crystal & space group & system & functional & remark & average electron effective mass [m_0] \\
\hline
CsRbSe & P4/mmm, No. 123 & m/n superlattice, m = 2, n = 2 & GGA-PBEsol & - & 0.32 \\
RbNaH$_{2}$O$_{2}$ & Pm, No. 6 & - & GGA-PBEsol & - & 0.49 \\
Cd3STeSe & Pmm2 & 2/2 superlattice & RPBE & - & 0.09 \\
BaSrZr$_{2}$O$_{6}$ & Pmma, No. 51 & m/n superlattice, m = 2, n = 2 & LDA & - & 0.49 \\
CdZnSeS & P-4m2, No. 115 & m/n superlattice, m = 4, n = 4 & GGA-PBE & - & 0.10 \\
GaAlAsP & Pmm2, No. 25 & m/n superlattice, m = 3, n = 3 & GLLB-SC & doubtful & 0.18 \\
LiCuClBr & Pm & 1 + 1 superlattice & GGA-PBEsol & - & 0.28 \\
Sr$_{2}$ZrTiO$_{6}$ & P4/mmm, No. 123 & m/n superlattice, m = 2, n = 2 & GGA-PBE & - & 0.68 \\